Calculated properties

According to DFT (r2SCAN), an O atom (bonded to 2 In and 2 Zn; 3.22 Å from the defect) at an O vacancy (charge +2; the missing O was bonded to 2 In and 2 Zn; nearest metals Zn at 2.3 Å, In at 2.3 Å, In at 2.3 Å, Zn at 2.8 Å and Zn at 3.2 Å) in amorphous oxide with a metal composition of In:Ga:Zn = 1:1:2 (remark: not checked against measurements; a learned potential made the glass; without the cell's charged background, about 0.2 eV higher per unit of positive charge; with the core hole its sign may differ) has an initial-state oxygen 1s core-electron binding energy minus its mean value in the film without defects of 0.30 eV and an initial-state ΔBE(O 1s) vs. the same atom without the defect of 0.30 eV.

At the RPBE//rev-vdW-DF2 level, the reaction CH3* → CH2* + H* on Al/Ir-terminated IrAl(110) precovered with 7.8 CH3 per nm² (1.02 nm² cell) (remark: not checked against measurements) shows a reaction energy for separately adsorbed reactants and products of -0.20 eV.

At the RPBE//rev-vdW-DF2 level, Al(iPr-amd)(CH3)2 adsorbed on Al/Cu-terminated η2-CuAl(001) (axes b < c < a) (iPr-amd: N,N'-diisopropylacetamidinate) (remark: the same calculation in rev-vdW-DF2 missed its lab check) shows an adsorption energy E_ads (negative = bound) of 1.12 eV and a ΔE_form (ref. Al(s), CH4(g), NH3(g), H2(g)) of 9.73 eV.

According to PBEsol on HSE06 geometries, a Sr dopant on a Zr site in monoclinic ZrO2 (charge -1, spin 1/2, about C1 symmetry, nucleus: Sr with 7 O at 2.29 to 2.49 Å, part of the defect, 2.38 Å from the atom with the most spin) (remark: this charge is never the stable one; the isotropic part lacks core polarization) has an a_iso(⁸⁷Sr) of -13.6 MHz and an axial hyperfine constant b(⁸⁷Sr) (with A∥ = a + 2b) of -5.62 MHz.

According to hybrid DFT (HSE06), an adatom of Cs on free-standing monolayer 2H-WSe2 has a most stable charge state for EF at midgap of 1 e, a stable charge state, max. of 1 e and a minimum stable charge state of 0.00 e.

According to r2SCAN+rVV10//rev-vdW-DF2, atomic Ni adsorbed on Si-terminated NiSi2(111) precovered with 15.6 Si per nm² (slab area 1.15 × 10⁻¹⁴ cm² per cell) (remark: the same calculation in rev-vdW-DF2 missed its lab check on clean surfaces) has an E_form relative to bulk Ni of -0.10 eV and a coverage-induced change in adsorption energy from the clean surface (positive if weaker) of 0.18 eV.

At the PBEsol on HSE06 geometries level, the complex formed by a P dopant on a N site and a Li dopant on a Ga site in wurtzite GaN in P63mc, hexagonal (q = -1, S = 1/2, approximately C_3v symmetry) shows a summed spin population Σρ(Ga) of 0.08 electrons, a summed spin population Σρ(Li) of 0.04 electrons, a summed spin population Σρ(N) of 0.46 electrons and a summed spin population Σρ(P) of 0.42 electrons.

At the r2SCAN with half a core hole level, an O atom (neighbours Ga at 1.89 Å (which has 5 O), Ga at 1.95 Å (6 O), Ga at 2.02 Å (5 O)) in amorphous In-Ga oxide (In:Ga = 1:5) (defect-free, quenched sample 8, 1 eV broadening, energy scale calibrated to ZnO's measured peak) (remark: such values missed their lab check; a learned potential made the glass) shows a leading-edge position of the O K-edge XAS at σ_abs = 0.25 Mb of 532.00 eV, a centroid energy of the O K-edge absorption spectrum between 528 and 548 eV of 539.12 eV, an O K-edge XANES peak energy (peak 1 of 5) of 534.5 eV, an O K-edge XAS peak position (peak 2 of 5) of 536.6 eV, an O K-edge photoabsorption peak location (no. 3 of 5) of 540.1 eV and a 4th peak energy in O K-XANES (of 5 peaks) of 541.9 eV.

According to r2SCAN+rVV10, the etch step (*N)2(*NH)SiF + HF(g) → (*N)2SiF2···*NH2 (HF adding across the Si-N back bond (to *NH)) on β-Si3N4(0001) with 6.0 NH2 and 6.0 NH per nm² (1.50 nm² cell) (remark: this method missed its lab check on barriers) has a reaction barrier with respect to the adsorbed reactant of 1.38 eV, an ETS relative to the separated reactants of 0.56 eV and an Ea,rev of 0.45 eV.

According to harmonic transition-state theory on r2SCAN+rVV10//rev-vdW-DF2, the step in which adsorbed Ir(CH2CHCH2)2 and adsorbed O react to give adsorbed Ir(CH2CHCH2)(CH2CCH2) and adsorbed OH on Ir(111) (remark: the same calculation in rev-vdW-DF2 missed its lab check on barriers) has a log10 of the forward reaction rate per site in s⁻¹ at unit coverages and 200 °C of 1.0, a log10 of the forward reaction rate per site in s⁻¹ at unit coverages and 300 °C of 3.1, a log10 of the forward reaction rate per site in s⁻¹ at unit coverages and 400 °C of 4.5 and a log10 kb (s⁻¹ per site, unit coverages) at 300 °C of 2.4.

According to transition-state theory on RPBE//r2SCAN+rVV10, the etch step (*Si)(*SiH)2SiF + HF(g) + H2O(g) → (*Si)(*SiH)SiF2 + *SiH2 + H2O(g) (HF breaking the Si-Si chain bond, with H2O as the proton's relay) on Si(110) with a single hydrogen atom chemisorbed on each first-layer silicon atom (simulation box with 1.25 nm² in-plane area) (remark: r2SCAN+rVV10 missed its lab check on barriers; a lower path may exist) has a log₁₀[k(25 °C)/s⁻¹] for reaction from the adsorbed complex of -23.4 and a log₁₀[k(250 °C)/s⁻¹] for reaction from the adsorbed complex of -8.6.

According to CCSD(T) with measured sublimation enthalpies, the reaction 1/2 [Cu(Me-amd)]2(g) + 1/2 H2(g) → Cu(s) + HMe-amd(g) (HMe-amd: N,N'-dimethylacetamidine, Me-amd: N,N'-dimethylacetamidinate) has a change in enthalpy on reaction, ΔH, at 298 K of -0.18 eV.